{"formula": "Hf-Ti-Nb-Pd compound HfTiNbPd", "sg": "P4mm, no. 99", "xc": "AM05+SOC", "remark": "doubtful: it includes the strain energy of another functional's geometry", "heat of formation [eV/atom]": -0.34}
{"formula": "HfTa2V3C6 (hafnium tantalum vanadium carbide)", "sg": "P4/mmm, no. 123", "xc": "r2SCAN+D3(BJ)-ATM", "heat of formation [eV/atom]": -0.64}
{"formula": "Mg2CdSnTe4", "sg": "P2/m", "xc": "WC", "remark": "doubtful: it includes the strain energy of another functional's geometry", "heat of formation [eV/atom]": -0.53}
{"formula": "MgAg2SiSe4", "sg": "I-4, no. 82", "xc": "GGA-PBEsol", "heat of formation [eV/atom]": -0.48}
{"formula": "MoAs2", "sg": "Cmc21", "xc": "HSE06", "remark": "doubtful: it includes the strain energy of another functional's geometry", "heat of formation [eV/atom]": -0.31}
{"formula": "SrAgLiGe2 (strontium silver lithium germanide)", "sg": "I-4m2, no. 119", "xc": "optPBE-vdW", "heat of formation [eV/atom]": -0.45}
{"formula": "TiRuTe", "sg": "F-43m", "xc": "GGA-PBEsol", "heat of formation [eV/atom]": -0.56}
{"formula": "Ba2GeTe4", "sg": "P21/m, no. 11", "xc": "rSCAN", "remark": "doubtful: it includes the strain energy of another functional's geometry", "heat of formation [eV/atom]": -1.22}
{"formula": "ZnNi2Sb (zinc nickel antimonide)", "sg": "Fm-3m, no. 225", "xc": "r²SCAN", "heat of formation [eV/atom]": -0.08}
{"formula": "Mo-Ag compound Mo7Ag", "sg": "P4/mmm, no. 123", "xc": "HSE06", "remark": "doubtful: it includes the strain energy of another functional's geometry", "heat of formation [eV/atom]": 0.32}
{"formula": "Co-Ni-Pt-Cu compound Co2NiPt3Cu6", "sg": "C2/m, no. 12", "xc": "GGA-PBEsol", "heat of formation [eV/atom]": 0.04}
{"formula": "InGa2NSb2", "sg": "Cm, no. 8", "xc": "LDA", "heat of formation [eV/atom]": -0.04}
{"formula": "Al2B5N6P", "sg": "R3m, no. 160", "xc": "PET-MAD-S 1.6 (machine-learned potential)", "heat of formation [eV/atom]": -0.89}
{"formula": "In2BSb3", "sg": "P3m1, no. 156", "xc": "HSE06", "heat of formation [eV/atom]": 0.24}
{"formula": "Cs4KClI4", "sg": "Immm, no. 71", "xc": "GGA-PBEsol", "heat of formation [eV/atom]": -1.74}
{"formula": "Cs4TlI4Cl", "sg": "I4", "xc": "optB88-vdW", "remark": "doubtful: it includes the strain energy of another functional's geometry", "heat of formation [eV/atom]": -1.74}
{"formula": "Y4AsBi3", "sg": "Cmmm, no. 65", "xc": "HSE06", "heat of formation [eV/atom]": -1.28}
{"formula": "HfW3B4 (hafnium tungsten boride)", "sg": "Pmm2, no. 25", "xc": "GGA-PBEsol", "heat of formation [eV/atom]": -0.56}
{"formula": "CdZrN2 (cadmium zirconium nitride)", "sg": "R-3m, no. 166", "xc": "RPA@r2SCAN", "heat of formation [eV/atom]": -0.83}
{"formula": "Zr-Rh-Cu-Al compound Zr3RhCu2Al3", "sg": "P-62m, no. 189", "xc": "MACE-MPA-0 (machine-learned potential)", "heat of formation [eV/atom]": -0.60}
{"formula": "lithium metastannate", "sg": "Cmmm, no. 65", "xc": "RPA@r2SCAN", "heat of formation [eV/atom]": -2.12}
{"formula": "AlB2-type yttrium diboride", "sg": "P6/mmm, no. 191", "xc": "rev-vdW-DF2", "heat of formation [eV/atom]": -0.64}
{"formula": "MgHg2ZnS4 (magnesium mercury zinc sulfide)", "sg": "P3m1, no. 156", "xc": "r²SCAN", "heat of formation [eV/atom]": -0.75}
{"formula": "Li3Ta2BiO9 (lithium tantalum bismuth oxide)", "sg": "P-3m1, no. 164", "xc": "GGA-PBEsol", "heat of formation [eV/atom]": -2.08}